Computed values

Within PBEsol on HSE06 geometries, a N self-interstitial (Nᵢ) in 2H-aluminium nitride (charge +2, spin 1/2, about C1 symmetry, nucleus: N with 1 N at 1.19 Å and 1 Al at 1.93 Å, part of the defect and with the most spin) is found to have an isotropic ¹⁴N hyperfine coupling a of 12.0 MHz, an axial ¹⁴N hyperfine coupling b (A∥ = a + 2b) of 28.3 MHz, a quadrupole coupling eQVzz/h of ¹⁴N of 3.98 MHz and a net spin on the atom (in its Voronoi cell) of 0.520 electrons. Fe on Si's site in beta-Si3N4 (P63/m) (charge 0, spin 2, about Cs symmetry, nucleus: N with 2 Si at 1.70 to 1.71 Å and 1 Fe at 1.86 Å, 1.86 Å from the atom with the most spin, mean of 2 alike) was studied in PBEsol on HSE06 geometries (remark: the ground state is unsure), where its isotropic ¹⁴N hyperfine coupling a equals 5.11 MHz, its axial ¹⁴N hyperfine coupling b (A∥ = a + 2b) equals 1.17 MHz, its quadrupole coupling eQVzz/h of ¹⁴N equals -0.65 MHz and its net spin on the atom (in its Voronoi cell) equals 0.195 electrons. An O-on-N antisite adjacent to a H interstitial defect (O(N)–Hᵢ) in sinoite (disilicon dinitride oxide) (charge -1, spin 1/2, about C1 symmetry, nucleus: N with 3 Si at 1.69 to 1.82 Å, 1.82 Å from the atom with the most spin) was studied in PBEsol on HSE06 geometries (remark: this charge is never the stable one), where its isotropic ¹⁴N hyperfine coupling a equals 52.5 MHz, its axial ¹⁴N hyperfine coupling b (A∥ = a + 2b) equals 4.05 MHz, its quadrupole coupling eQVzz/h of ¹⁴N equals -1.96 MHz and its net spin on the atom (in its Voronoi cell) equals 0.107 electrons. A Ga-on-N antisite (Ga(N)) in hexagonal gallium mononitride (charge +1, spin 3/2, about C3v symmetry, nucleus: N with 4 Ga at 1.92 to 1.96 Å, 3.26 Å from the atom with the most spin, mean of 9 alike) was studied in PBEsol on HSE06 geometries, where its isotropic ¹⁴N hyperfine coupling a equals 4.96 MHz, its axial ¹⁴N hyperfine coupling b (A∥ = a + 2b) equals 1.28 MHz, its quadrupole coupling eQVzz/h of ¹⁴N equals 0.43 MHz and its net spin on the atom (in its Voronoi cell) equals 0.076 electrons.